DFT results

CaF2 [Fm-3m], P on F's site / DD-RSH-CAM / shortest P–F bond length, q = +1: 1.70 Å / phosphorus displacement from the lattice site in the +1 charge state: 0.52 Å / shortest P–F bond length, q = 0: 1.84 Å / phosphorus displacement from the lattice site in the 0 charge state: 0.44 Å / shortest P–Ca bond length, q = -1: 2.57 Å / phosphorus displacement from the lattice site in the -1 charge state: 0.01 Å
tetragonal magnesium fluoride, P at the F position / HSE06 / shortest P–F bond length, q = +4: 1.58 Å / phosphorus displacement from the lattice site in the +4 charge state: 1.51 Å / shortest P–F bond length, q = +3: 1.62 Å / phosphorus displacement from the lattice site in the +3 charge state: 1.48 Å / shortest P–F bond length, q = +2: 1.69 Å / phosphorus displacement from the lattice site in the +2 charge state: 1.34 Å